According to r2SCAN+rVV10, amorphous aluminum lutetium oxide (Lu/(Al+Lu) = 0.38) (remark: a learned potential made the glass; this method failed its lab check; its conductivities tend to be low) has a Allen-Feldman thermal conductivity at 300 K of 0.817 W/(m K) and a thermal diffusivity at 300 K of 0.345 mm²/s.
According to r2SCAN+rVV10, amorphous Al60Si23Ta17 oxide (remark: a learned potential made the glass; this method failed its lab check; its conductivities tend to be low) has a Allen-Feldman thermal conductivity at 300 K of 0.928 W/(m K) and a thermal diffusivity at 300 K of 0.421 mm²/s.
According to r2SCAN+rVV10, amorphous ZnSnZrInOx (Zn:Sn:Zr:In = 42:31:22:5) (remark: a learned potential made the glass; this method failed its lab check; its conductivities tend to be low) has a Allen-Feldman thermal conductivity at 300 K of 0.873 W/(m K) and a thermal diffusivity at 300 K of 0.333 mm²/s.
According to r2SCAN+rVV10, amorphous Si72Ba19Mg9 oxynitride with 59% N (remark: a learned potential made the glass; this method failed its lab check; its conductivities tend to be low) has a Allen-Feldman thermal conductivity at 300 K of 0.772 W/(m K) and a thermal diffusivity at 300 K of 0.418 mm²/s.
According to r2SCAN+rVV10, amorphous Ge–As–Sb–Te (11 at.% Ge, 6 at.% As, 12 at.% Sb and 71 at.% Te) (remark: a learned potential made the glass; this method failed its lab check; its conductivities tend to be low) has a Allen-Feldman thermal conductivity at 300 K of 0.148 W/(m K) and a thermal diffusivity at 300 K of 0.126 mm²/s.
At the r2SCAN+rVV10 level, amorphous In-Zn-Sn-O (cation ratio In:Zn:Sn = 61:28:11) (remark: a learned potential made the glass; this method failed its lab check; its conductivities tend to be low) shows a Allen-Feldman thermal conductivity at 300 K of 0.797 W/(m K) and a thermal diffusivity at 300 K of 0.312 mm²/s.
At the r2SCAN+rVV10 level, amorphous Ge–Sb–Se (29 at.% Ge, 38 at.% Sb and 33 at.% Se) (remark: a learned potential made the glass; this method failed its lab check; its conductivities tend to be low) shows a Allen-Feldman thermal conductivity at 300 K of 0.166 W/(m K) and a thermal diffusivity at 300 K of 0.121 mm²/s.
At the r2SCAN+rVV10 level, amorphous Ge–Sb–Te (29 at.% Ge, 20 at.% Sb and 51 at.% Te) (remark: a learned potential made the glass; this method failed its lab check; its conductivities tend to be low) shows a Allen-Feldman thermal conductivity at 300 K of 0.155 W/(m K) and a thermal diffusivity at 300 K of 0.125 mm²/s.
According to r2SCAN+rVV10, amorphous silicon titanium oxide (Si0.8Ti0.2O2) (remark: a learned potential made the glass; the cells have voids; this method failed its lab check; its conductivities tend to be low) has a Allen-Feldman thermal conductivity at 300 K of 0.915 W/(m K) and a thermal diffusivity at 300 K of 0.525 mm²/s.
According to r2SCAN+rVV10, amorphous Ge–Sb–Te–Se (28 at.% Ge, 19 at.% Sb, 28 at.% Te and 25 at.% Se) (remark: a learned potential made the glass; this method failed its lab check; its conductivities tend to be low) has a Allen-Feldman thermal conductivity at 300 K of 0.162 W/(m K) and a thermal diffusivity at 300 K of 0.124 mm²/s.
At the r2SCAN+rVV10 level, amorphous Hf39Al32Zr29 oxide (remark: a learned potential made the glass; this method failed its lab check; its conductivities tend to be low) shows a Allen-Feldman thermal conductivity at 300 K of 0.925 W/(m K) and a thermal diffusivity at 300 K of 0.364 mm²/s.
At the r2SCAN+rVV10 level, amorphous NbTiSiTeOx (Nb:Ti:Si:Te = 62:20:7:11) (remark: a learned potential made the glass; this method failed its lab check; its conductivities tend to be low) shows a Allen-Feldman thermal conductivity at 300 K of 0.785 W/(m K) and a thermal diffusivity at 300 K of 0.363 mm²/s.